First-principles data

Q: What does DFT-LDA give for Ru2O3 (C2/c)?
A: The formation energy per atom is -1.11 eV atom⁻¹.

Task: estimate the GGA-PBEsol result for Al6BAs7 (R3m).
Answer: V/N 21.6 Å3/atom

Q: What does GGA-PBEsol give for C15b Laves phase SnCu₄Mg?
A: The lowest zone-center optical phonon frequency (negative if imaginary) is 74.14 cm-1.

Q: What does HSE06 hybrid DFT give for In2B2P3As (R3m)?
A: The V/N is 18.7 Å3/atom.

Task: estimate the HSE06 hybrid DFT result for Zr2PdSb3 (P-4m2) (+3% biaxial strain in the (001) plane, other dimensions held).
Answer: electronic DOS in a window of about ±0.2 eV centered on the Fermi energy 0.422 states/eV per atom, E(ε) − E(0) 29.35 meV atom⁻¹ and mean in-plane normal stress in the tension-positive convention 6.519 GPa

Task: estimate the PET-OMAD-S (machine-learned potential) result for Ga₂Al₃Sb₂As₃ (Cm) (remark: without LO-TO splitting).
Answer: maximum zone-center phonon frequency (no LO-TO splitting) 345 cm-1

Task: estimate the r²SCAN+D3(BJ)+SOC result for Zr3S3Se2Te (P3m1).
Answer: V/N 24.9 Å3/atom

Q: What does r2SCAN meta-GGA give for AlW₂Mo₃ (P4/mmm)?
A: The ρ_0 × λ (∥ c) is 24.47 10⁻¹⁶ Ω m².

Q: What does r2SCAN meta-GGA give for Cu₃SrBa₂O₆ (C2/m)?
A: The lowest zone-center optical phonon frequency (negative if imaginary) is 104.7 cm-1.

Q: What does WC give for CaAl2Bi2 (R-3m)?
A: The V/N is 30.3 Å3/atom.

Q: What does DFT-LDA give for Ta3NbRu4 (Imm2)?
A: The electronic DOS in a window of about ±0.4 eV centered on the Fermi energy is 0.886 states/eV per atom.

Q: What does r2SCAN meta-GGA give for lautite (CuAsS) (Pnma)?
A: The electronic DOS in a window of about ±0.4 eV centered on the Fermi energy is 0.071 states/eV per atom.